Simulation summary

## bare Mo(110), C atom (bonded to 3 H and N; one of 6 alike) of intact adsorbed HfCp(NMe2)3, coverage 0.89 per nm²
RPBE ΔSCF on r²SCAN+rVV10 geometries results
remark: not checked against measurements
work-function-corrected C 1s BE shift (adsorbate-free surface Φ added) relative to C coordinated to 3 H and one N in tris(dimethylamino)cyclopentadienylhafnium vapor: -0.49 eV